Computed values

N in bcc Mo (at the Σ13 (510)[001] STGB), at interstitial sites, 3.95 atoms nm⁻² of solute
functional: r2SCAN + Landauer transport
remark: this method missed its lab check on pure metals' clean boundaries; may not be converged
solute-induced increase in specific grain boundary resistance: 0.295 fΩ m²
specific resistance: 0.883 fΩ m²
average probability of electron reflection: 52.2 %
Landauer G/A: 0.5908 ×10¹⁵ S/m²

B at the Σ9 (221)[1-10] symmetric tilt boundary in face-centred cubic Cu, at interstitial sites, 5.21 atoms nm⁻² of solute
functional: PBEsol + Landauer transport
remark: the same calculation in r2SCAN missed its lab check on pure metals' clean boundaries; may not be converged
solute-induced increase in specific grain boundary resistance: 0.061 fΩ m²
specific resistance: 0.308 fΩ m²
average probability of electron reflection: 26.0 %
Landauer G/A: 0.8441 ×10¹⁵ S/m²